Within HSE06-D3(BJ)//r2SCAN+rVV10, the etch step (*O)3TiF + H2O(g) → (*O)2TiF(OH)···*OH (H2O adding across the Ti-O back bond; Ti in place of the reacting Si atom) on (101) surface of α-cristobalite SiO₂ with a single-silanol density of 4.9 nm⁻² (1.63 nm² cell) (remark: r2SCAN+rVV10 missed its lab check on barriers) is found to have an E(TS) − E(adsorbed reactants) of 0.70 eV, a saddle-point energy relative to the separated-reactant asymptote of 0.12 eV and an E_a,rev of 0.20 eV.
The reaction N-H* + MoO2(acac)2 → N-MoO2(acac)* + Hacac (MoO2(acac)2 = bis(acetylacetonato)dioxomolybdenum) at a full inhibitor layer of acetylacetone (enol) (bound by Hacac + NH2* → C5H7O2* + NH3; 3.4 per nm²), less one molecule per cell, on amorphous Si₃N₄ with 4.3 NH₂ and 4.3 NH per 100 Å² of surface (1.16 nm² cell) was studied in HSE06-D3(BJ)//r2SCAN+rVV10 (remark: not checked against measurements; crowded by its periodic images; its edge-sharing tetrahedra may be unusually reactive; one patch of a glass that a learned potential made; the slab has a lower form), where its E_TS − E_IS, with the adsorbed state as initial state (IS) equals 2.29 eV.
Within RPBE//r2SCAN+rVV10, the reaction Hf(OiPr)4 → C12H27HfO4* + H* (by C-H scission, on the surface's metal atoms; Hf(OiPr)4 = tetraisopropoxohafnium) on TiN (100), bare (1.78 nm² cell) (remark: r2SCAN+rVV10 missed its lab check on barriers) is found to have an E_TS − E_IS, with the adsorbed state as initial state (IS) of 2.02 eV and a ΔE‡ relative to the separated reactants of 2.38 eV.
Within HSE06-D3(BJ)//r2SCAN+rVV10 with a CCSD(T) cluster correction, the reaction SnH4(g) + H* → SnH3* + H2(g) (exchange with a surface group; the two bonds swap partners) at a surface Ge atom on (111) face of germanium capped with hydrogen atoms (1.25 nm² cell) (remark: not checked against measurements) is found to have a surface reaction barrier from the adsorbed reactant, E_act of 2.00 eV, a ΔE_TS with reactants at infinite separation as reference of 1.75 eV and an overall barrier height, largest energy difference between any state and a later, higher one, counting desorption of 2.00 eV.
The reaction N-H* + HfCpCl3 → N-Hf(C5H5)Cl2* + HCl (HfCpCl3 = trichloro(cyclopentadienyl)hafnium) on AlN(0001) with a mixed 3:1 NH₂:NH₃ termination, one group on every top Al atom (1.00 nm² cell) was studied in HSE06-D3(BJ)//r2SCAN+rVV10 (remark: r2SCAN+rVV10 missed its lab check on barriers; the polar slab has an unscreened field), where its E_TS − E_IS, with the adsorbed state as initial state (IS) equals 0.93 eV and its ΔE‡ relative to the separated reactants equals 0.19 eV.
Within ωB97M-V//r2SCAN+rVV10, the etch step Br2(g) → Br (on its neighbour Si) + Br (on the site's own Si), with the surface's Si-Si parted (the first reaction of Br2 near the Si-Si back bond of (*Si)2(*SiH)SiH) on Si(100)-(2×1) slab fully H-capped at the dimers, one H per dimer atom (1.18 nm² cell) (remark: r2SCAN+rVV10 missed its lab check on barriers; another bond may react more easily) is found to have a forward activation barrier starting from the adsorbed reactant of 0.78 eV, a saddle-point energy relative to the separated reactants of 0.57 eV, a reverse reaction barrier of 3.32 eV and an E_a,overall (largest rise from any state to a later one) of 0.78 eV.
The reaction PH3(g) → PH2* + H* (dissociative adsorption; PH2 goes to the Si atom and H to the Ge atom) at the two atoms of one dimer (bare Si and bare Ge) on clean Si(001)-2×1 (2.36 nm² cell) was studied in HSE06-D3(BJ)//r2SCAN+rVV10 (remark: r2SCAN+rVV10 missed its lab check on barriers), where its surface reaction barrier from the adsorbed reactant, E_act equals 1.00 eV, its ΔE_TS with reactants at infinite separation as reference equals -0.48 eV and its E_a,rev equals 1.53 eV.
Within ωB97M-V//r2SCAN+rVV10, the ligand transfer F* + TiCl4 → Cl* + TiFCl3, which hands Cl to the added Al atom (originally bonded to 5 F) on AlF₃/α-AlF₃(011̄2) with one AlF₃ unit added (1.92 nm² cell) (remark: r2SCAN+rVV10 missed its lab check on barriers; a higher saddle may lie on the way; a lower path may exist; the barrier may be largely the molecule's release from another site) is found to have a forward activation barrier starting from the adsorbed reactant of 1.72 eV, a saddle-point energy relative to the separated reactants of 0.12 eV, an E_a,rev (from the adsorbed products) of 1.79 eV and a maximum energy climb along the path through desorption, from any state to a later one of 1.72 eV.
Within HSE06-D3(BJ)//r2SCAN+rVV10, the reaction SiH3* → SiH2* + H* (decomposition of an adsorbed fragment; the group's H moves to a surface Si atom that is three or more bonds from its site, and its Si atom bonds to a surface Si atom that is bonded to its site) at the two atoms of one dimer (Si-SiH3 and Si-H) on otherwise clean Si(001)-2×1, with one C atom in the nearest like top site that isn't bonded to the site (2.36 nm² cell) (remark: r2SCAN+rVV10 missed its lab check on barriers; a bare dimer is flat rather than buckled in some state; a lower path may exist; a spin crossing wasn't calculated; a structure isn't fully relaxed; its electronic state is in doubt) is found to have an energy barrier of 1.12 eV.
Within r2SCAN+rVV10, the reaction C2H5S* → C2H4 + SH* at a full inhibitor layer of ethanethiol (bound by EtSH → C2H5S* + ½ H2; 6.1 per nm²) on bare Cu(111) (1.48 nm² cell) (remark: this method missed its lab check on layers' densities and losses) is found to have an energy barrier of 1.74 eV, a reaction energy with products adsorbed of 1.11 eV, a ΔE_r (gaseous product desorbed) of 1.35 eV and an energy cost of desorbing the volatile by-product of 0.24 eV.
The reaction O-H* + SnCl4 → O-SnCl3* + HCl (first ligand exchange) on hydroxylated rutile SnO₂ (110) surface with terminal and bridging OH densities of 4.7 and 4.7 nm⁻² respectively (1.29 nm² cell) was studied in r2SCAN+rVV10 (remark: this method missed its lab check on barriers; a higher saddle may lie on the way; no saddle was found; sensitive to the slab's thickness), where its surface reaction barrier from the adsorbed reactant, E_act equals 1.22 eV and its overall barrier height, largest energy difference between any state and a later, higher one, counting desorption equals 1.22 eV.
Within rev-vdW-DF2//r2SCAN+rVV10, the etch step *AuCl + *Cl → AuCl2(g) (the Au is an adatom, and takes Cl from the terrace) on Au(111) with a terrace Cl density of 3.4 per nm² (1.16 nm² cell) (remark: not checked against measurements; the saddle may be that of another motion) is found to have a reaction barrier of 0.10 eV and an E_a,rev (from the adsorbed products) of 0.70 eV.
The ligand transfer F* + HI → I* + HF, which hands I to a top Al atom (originally bonded to 3 O and 3 F) on fluorinated (0001)-oriented alpha-phase Al₂O₃, fluorine areal density 15.3×10¹⁴ cm⁻² (1.37 nm² cell) was studied in ωB97M-V//r2SCAN+rVV10 (remark: r2SCAN+rVV10 missed its lab check on barriers; a lower path may exist), where its forward activation barrier starting from the adsorbed reactant equals 3.71 eV, its saddle-point energy relative to the separated reactants equals 3.54 eV, its reverse activation energy from an intermediate equals 1.94 eV and its maximum energy climb along the path through desorption, from any state to a later one equals 3.71 eV.
The etch step *Rh + *O → RhO(g) (the Rh is an adatom, and takes O from the terrace) on Rh(111) with a terrace O density of 1.0 per nm² (0.99 nm² cell) was studied in r2SCAN+rVV10 (remark: not checked against measurements; its electronic state is in doubt; r2SCAN+rVV10's magnetism here may be an artefact), where its reaction barrier equals 0.34 eV and its E_a,rev (from the adsorbed products) equals 0.15 eV.
Within r2SCAN on r2SCAN+rVV10 geometries, the reaction Si-O + H2O → Si-OH + H-O of one molecule with one Si-O bond in amorphous-phase Y₂Si₂O₇ (at one 1.62 Å bond picked for a low transition state, with the attacked Si bonded to 4 O, and the leaving O to 1 Si and 2 Y at angles of 94° and 126° to the bond) (remark: barely checked against measurements; a learned potential made the glass; other bonds change too; probably about 0.2 eV too low, to judge by coupled cluster on molecules; the search is unsure in glasses with a metal; includes the molecule's move from another atom, where it may react more easily; the attacked bond doesn't fully break) is found to have a barrier to reaction from the molecule's energetically most favourable state beside the bond of 1.34 eV.
Within RPBE//r2SCAN+rVV10, the etch step *MoF2 + *F → MoF3(g) (the Mo is an adatom, and takes F from the terrace) on Mo(110) with a terrace F density of 3.6 per nm² (1.12 nm² cell) (remark: not checked against measurements) is found to have a reaction barrier of 0.83 eV.
The reaction O-H* + (O)2Zr(C5H5)(NMe2)* → (O)3Zr(C5H5)* + HNMe2 (later ligand exchange; following O-H* + ZrCp(NMe2)3 → O-Zr(C5H5)(NMe2)2* + HNMe2 and then O-H* + O-Zr(C5H5)(NMe2)2* → (O)2Zr(C5H5)(NMe2)* + HNMe2; the grafted Zr is bonded to three O of the surface) on hydroxylated monoclinic ZrO2(-111), with 4.5 bridging OH per nm² (1.33 nm² cell) was studied in ωB97M-V//r2SCAN+rVV10 (remark: r2SCAN+rVV10 missed its lab check on barriers), where its energy barrier equals 1.27 eV, its activation energy of the reverse reaction starting from the adsorbed products equals 0.81 eV and its overall barrier height, largest energy difference between any state and a later, higher one, counting desorption equals 1.62 eV.